1. 3C-silicon carbide, B_C–B_Si complex, 3C polytype, charge +1, spin 1/2, about Cs symmetry, nucleus: C with 4 Si at 1.88 to 1.89 Å, 6.16 Å from the atom with the most spin, mean of 2 alike: HSE06 (remark: probably depends on the cell's size) isotropic ¹³C hyperfine coupling a 2.67 MHz, axial ¹³C hyperfine coupling b (A∥ = a + 2b) 2.41 MHz, net spin on the atom (in its Voronoi cell) 0.021 electrons, net s spin on the atom (in its PAW sphere) 0.001 electrons, net p spin on the atom (in its PAW sphere) 0.013 electrons